Within r2SCAN+rVV10, Ba11P10 (space group Immm) is found to have a mean Bader charge (Ba) of 1.27 e and a mean Bader charge (P) of -1.39 e.

Nb2RuSi2 (space group C2/m) was studied in DFT-r2SCAN, where its reflectance (450 nm) equals 54 %, its reflectance (550 nm) equals 56 %, its reflectance (633 nm) equals 56 % and its reflectance (650 nm) equals 56 %.

Within DFT-r2SCAN, Zr3BS2 (space group C2/m) is found to have a plasma frequency of 2.59 eV, a rms Fermi velocity of 4.26 ×10⁵ m/s, a resistivity times mean free path of 33.2 ×10⁻¹⁶ Ω m², a lowest plasma frequency of 1.82 eV, a highest plasma frequency of 2.99 eV and a resistivity times mean free path along best axis of 26.0 ×10⁻¹⁶ Ω m².

CsKSnS3 (space group C2/m) was studied in r2SCAN+rVV10, where its distance to the next valence band equals 0.00 eV.

Within DFT-r2SCAN, La2Rh3IrSn4 (space group P-4m2) is found to have an absorption of a small sphere in water (400 to 700 nm) of 21 μm²/μm³ and an absorption of a small sphere in water (700 to 1350 nm) of 7.1 μm²/μm³.

Ce3CmZr4O14 (space group R-3m) was studied in r2SCAN+U, where its nearest neighbours (Zr–O) equals 2.09 Å, its nearest neighbours (Cm–O) equals 2.31 Å and its nearest neighbours (Ce–O) equals 2.33 Å.

Within DFT-HSE06, Zn3Mn3O8 (space group C2/m) is found to have a theoretical least direct gap of 1.89 eV.

Ca2TlN (space group Cmcm) was studied in DFT-r2SCAN, where its energy of formation equals -0.80 eV per atom.